Simulation summary

Task: estimate the r2SCAN+rVV10 result for the band of the antisymmetric C-H stretch of CH3 bonded to O (2 modes per cell) at the reacting site after the step O-H* + Hf(MeCp)2Me(OMe) → O-Hf(MeCp)Me(OMe)* + MeCpH on α-cristobalite SiO$_{2}$(101) with a single-silanol density of 4.9 nm⁻² (simulation cell of 1.6 nm²) (remark: such values missed their lab check in r2SCAN+rVV10; the product may have lower forms).
Answer: harmonic band position averaged over modes with intensities as weights 3069 cm-1, ν$_{anh}$ (Morse estimate) 2938 cm-1 and ν̃_harm with H replaced by ²H 2277 cm-1